1. Ba2Zn5Si3 (space group P4mm): r2SCAN plasma frequency 3.40 eV, rms Fermi velocity 5.75 ×10⁵ m/s, resistivity times mean free path 27.1 ×10⁻¹⁶ Ω m², lowest plasma frequency 2.04 eV, highest plasma frequency 3.91 eV, resistivity times mean free path along best axis 21.3 ×10⁻¹⁶ Ω m²
2. Bi2PtPdBa (space group P2_1/m, No. 11): r²SCAN+rVV10 plasma frequency 3.84 eV, rms Fermi velocity 5.33 ×10⁵ m/s, resistivity times mean free path 19.1 ×10⁻¹⁶ Ω m², lowest plasma frequency 2.54 eV, highest plasma frequency 4.35 eV, resistivity times mean free path along best axis 14.9 ×10⁻¹⁶ Ω m²
3. CaZn2Al3 (space group P6/mmm): r2SCAN plasma frequency 6.55 eV, rms Fermi velocity 8.75 ×10⁵ m/s, resistivity times mean free path 10.5 ×10⁻¹⁶ Ω m², lowest plasma frequency 6.51 eV, highest plasma frequency 6.63 eV, resistivity times mean free path along best axis 10.4 ×10⁻¹⁶ Ω m²
4. Mg6Cu2Al (space group Immm): r2SCAN plasma frequency 4.61 eV, rms Fermi velocity 7.06 ×10⁵ m/s, resistivity times mean free path 17.5 ×10⁻¹⁶ Ω m², lowest plasma frequency 4.59 eV, highest plasma frequency 4.62 eV, resistivity times mean free path along best axis 16.6 ×10⁻¹⁶ Ω m²
5. ZnIrNi (space group I4mm, No. 107): r2SCAN plasma frequency 4.56 eV, rms Fermi velocity 3.81 ×10⁵ m/s, resistivity times mean free path 11.4 ×10⁻¹⁶ Ω m², lowest plasma frequency 2.12 eV, highest plasma frequency 5.38 eV, resistivity times mean free path along best axis 8.33 ×10⁻¹⁶ Ω m²
6. In5NbTi6 (space group Cmmm, No. 65): r2SCAN plasma frequency 1.91 eV, rms Fermi velocity 1.83 ×10⁵ m/s, resistivity times mean free path 27.0 ×10⁻¹⁶ Ω m², lowest plasma frequency 1.76 eV, highest plasma frequency 2.14 eV, resistivity times mean free path along best axis 24.1 ×10⁻¹⁶ Ω m²
7. Ir2Fe (space group Cmcm, No. 63): r2SCAN plasma frequency 3.49 eV, rms Fermi velocity 2.77 ×10⁵ m/s, resistivity times mean free path 12.4 ×10⁻¹⁶ Ω m², lowest plasma frequency 3.16 eV, highest plasma frequency 4.06 eV, resistivity times mean free path along best axis 9.74 ×10⁻¹⁶ Ω m²
8. Zn5Pd2La (space group Immm, No. 71): r2SCAN plasma frequency 5.24 eV, rms Fermi velocity 6.55 ×10⁵ m/s, resistivity times mean free path 12.5 ×10⁻¹⁶ Ω m², lowest plasma frequency 4.13 eV, highest plasma frequency 5.90 eV, resistivity times mean free path along best axis 9.78 ×10⁻¹⁶ Ω m²
9. BiBa2GeS5 (space group Cmc2_1, No. 36): r²SCAN+rVV10 plasma frequency 2.35 eV, rms Fermi velocity 12.1 ×10⁵ m/s, resistivity times mean free path 107 ×10⁻¹⁶ Ω m², lowest plasma frequency 0.07 eV, highest plasma frequency 4.07 eV, resistivity times mean free path along best axis 35.8 ×10⁻¹⁶ Ω m²
10. InZn4Ag (space group F-43m, No. 216): r2SCAN plasma frequency 7.00 eV, rms Fermi velocity 11.8 ×10⁵ m/s, resistivity times mean free path 12.2 ×10⁻¹⁶ Ω m²
11. ZnCo2MnC (space group P4/mmm, No. 123): r2SCAN plasma frequency 4.20 eV, rms Fermi velocity 3.39 ×10⁵ m/s, resistivity times mean free path 10.7 ×10⁻¹⁶ Ω m², lowest plasma frequency 3.29 eV, highest plasma frequency 5.61 eV, resistivity times mean free path along best axis 5.27 ×10⁻¹⁶ Ω m²
12. Ru2ScY (space group Fm-3m, No. 225): r2SCAN plasma frequency 6.40 eV, rms Fermi velocity 6.79 ×10⁵ m/s, resistivity times mean free path 8.61 ×10⁻¹⁶ Ω m²
13. CaMg7Zn5 (space group Imm2): r2SCAN plasma frequency 5.12 eV, rms Fermi velocity 7.90 ×10⁵ m/s, resistivity times mean free path 15.8 ×10⁻¹⁶ Ω m², lowest plasma frequency 4.79 eV, highest plasma frequency 5.66 eV, resistivity times mean free path along best axis 13.7 ×10⁻¹⁶ Ω m²
14. SnScAuTe3 (space group Cmcm, No. 63): r²SCAN+rVV10 plasma frequency 1.29 eV, rms Fermi velocity 4.14 ×10⁵ m/s, resistivity times mean free path 127 ×10⁻¹⁶ Ω m², lowest plasma frequency 1.01 eV, highest plasma frequency 1.57 eV, resistivity times mean free path along best axis 80.0 ×10⁻¹⁶ Ω m²
15. NbTi4N4 (space group I4/m, No. 87): r2SCAN plasma frequency 3.69 eV, rms Fermi velocity 3.65 ×10⁵ m/s, resistivity times mean free path 14.6 ×10⁻¹⁶ Ω m², lowest plasma frequency 2.77 eV, highest plasma frequency 4.07 eV, resistivity times mean free path along best axis 12.3 ×10⁻¹⁶ Ω m²
16. In3Au5Ba2 (space group Ibam, No. 72): r2SCAN plasma frequency 3.49 eV, rms Fermi velocity 5.47 ×10⁵ m/s, resistivity times mean free path 23.8 ×10⁻¹⁶ Ω m², lowest plasma frequency 3.22 eV, highest plasma frequency 3.66 eV, resistivity times mean free path along best axis 20.8 ×10⁻¹⁶ Ω m²